The (100) surface of platinum dibismuthide (No. 139) (8.5 Å thick) was studied in DFT-PBEsol, where its work function equals 4.45 eV.
Within DFT-PBEsol, a (001) film of hafnium(IV) carbide (thickness ~14 Å, Zr replacing the outermost Hf atoms) is found to have a work function of 4.03 eV.
The (010) surface of HfZr<sub>2</sub>CN<sub>2</sub> (No. 44) (9.1 Å thick) was studied in DFT-PBEsol, where its work function equals 2.56 eV.
The (11-20) surface of In2PSb (R-3m) (7.9 Å film) was studied in RPBE+D3, where its work function equals 4.27 eV.